Calculated properties

- monoclinic Mn2Fe3 [C2/c], (2 0 -1)-oriented surface: r²SCAN work function 4.48 eV
- orthorhombic SrGaP [Pnma], (2 1 0)-oriented surface: r²SCAN work function 3.29 eV
- orthorhombic KAu3Sn3 [Pmmn], (0 1 2)-oriented surface: r²SCAN work function 4.00 eV
- tetragonal BiIn3Te4 [I4/mmm], (1 0 0)-oriented surface: r²SCAN+rVV10 work function 4.44 eV